{"compound": "Mg2La2Sb2N", "space_group": "I4/mmm", "method": "HSE06", "second-order elastic constant C33 [GPa]": 138.3, "second-order elastic constant C44 [GPa]": 29.01, "νH": 0.232, "longitudinal wave velocity of the polycrystalline aggregate [km s⁻¹]": 4.556, "S-wave velocity of the polycrystalline material [km s⁻¹]": 2.691, "Debye temperature derived from elastic moduli [K]": 308.0}
{"compound": "ZrNbWN3", "space_group": "P-3m1", "method": "PBEsol", "second-order elastic constant C33 [GPa]": 572.9, "second-order elastic constant C44 [GPa]": 116.3, "νH": 0.296, "longitudinal wave velocity of the polycrystalline aggregate [km s⁻¹]": 7.042, "S-wave velocity of the polycrystalline material [km s⁻¹]": 3.791, "Debye temperature derived from elastic moduli [K]": 572.4}
{"compound": "YTi2Rh3", "space_group": "P4/mmm", "method": "HSE06", "second-order elastic constant C33 [GPa]": 332.2, "second-order elastic constant C44 [GPa]": 47.60, "νH": 0.327, "longitudinal wave velocity of the polycrystalline aggregate [km s⁻¹]": 5.513, "S-wave velocity of the polycrystalline material [km s⁻¹]": 2.793, "Debye temperature derived from elastic moduli [K]": 367.4}
{"compound": "Pt4S7Te", "space_group": "R3m", "method": "LDA", "second-order elastic constant C33 [GPa]": 110.4, "second-order elastic constant C44 [GPa]": 26.50, "νH": 0.305, "longitudinal wave velocity of the polycrystalline aggregate [km s⁻¹]": 3.496, "S-wave velocity of the polycrystalline material [km s⁻¹]": 1.851, "Debye temperature derived from elastic moduli [K]": 224.9}
{"compound": "Ir2Si3", "space_group": "P-3m1", "method": "PBEsol", "second-order elastic constant C33 [GPa]": 323.8, "second-order elastic constant C44 [GPa]": 73.14, "isotropically averaged Drude plasma energy [eV]": 4.769, "unscreened plasma energy in the basal plane [eV]": 5.340, "ħω_p,c [eV]": 3.345, "product of resistivity and electron mean free path, averaged over directions [10⁻¹⁶ Ω m²]": 18.21}
{"compound": "MoPb2", "space_group": "I4/mcm", "method": "HSE06", "second-order elastic constant C33 [GPa]": 239.3, "second-order elastic constant C44 [GPa]": 73.43, "ω_max(Γ) of the simulation cell [cm^-1]": 198.7, "νH": 0.220, "longitudinal wave velocity of the polycrystalline aggregate [km s⁻¹]": 4.097, "S-wave velocity of the polycrystalline material [km s⁻¹]": 2.454}
{"compound": "NaICl6", "space_group": "R-3", "method": "vdW-DF-C09", "second-order elastic constant C33 [GPa]": 38.72, "second-order elastic constant C44 [GPa]": 11.67, "νH": 0.312, "longitudinal wave velocity of the polycrystalline aggregate [km s⁻¹]": 3.726, "S-wave velocity of the polycrystalline material [km s⁻¹]": 1.949, "Debye temperature derived from elastic moduli [K]": 221.4}
{"compound": "SrPt2ZnMg", "space_group": "I-4m2", "method": "PBEsol", "second-order elastic constant C33 [GPa]": 142.9, "second-order elastic constant C44 [GPa]": 33.22, "isotropically averaged Drude plasma energy [eV]": 4.886, "unscreened plasma energy in the basal plane [eV]": 4.409, "ħω_p,c [eV]": 5.723, "product of resistivity and electron mean free path, averaged over directions [10⁻¹⁶ Ω m²]": 15.35}
{"compound": "Mo2Al", "space_group": "I4/mcm", "method": "PBEsol", "second-order elastic constant C33 [GPa]": 355.2, "second-order elastic constant C44 [GPa]": 116.5, "isotropically averaged Drude plasma energy [eV]": 3.896, "unscreened plasma energy in the basal plane [eV]": 3.109, "ħω_p,c [eV]": 5.119, "product of resistivity and electron mean free path, averaged over directions [10⁻¹⁶ Ω m²]": 11.77}
{"compound": "Sr3PtO4", "space_group": "I4/mmm", "method": "PBEsol", "second-order elastic constant C33 [GPa]": 141.1, "second-order elastic constant C44 [GPa]": 8.49, "νH": 0.331}
{"compound": "YNiHgSi2", "space_group": "I-4m2", "method": "PBEsol", "second-order elastic constant C33 [GPa]": 211.3, "second-order elastic constant C44 [GPa]": 63.95, "νH": 0.304, "longitudinal wave velocity of the polycrystalline aggregate [km s⁻¹]": 4.944, "S-wave velocity of the polycrystalline material [km s⁻¹]": 2.622, "Debye temperature derived from elastic moduli [K]": 339.9}
{"compound": "LaCoSn5", "space_group": "P4/mmm", "method": "PBEsol", "second-order elastic constant C33 [GPa]": 127.7, "second-order elastic constant C44 [GPa]": 23.19, "νH": 0.319, "longitudinal wave velocity of the polycrystalline aggregate [km s⁻¹]": 3.796, "S-wave velocity of the polycrystalline material [km s⁻¹]": 1.959, "Debye temperature derived from elastic moduli [K]": 228.8}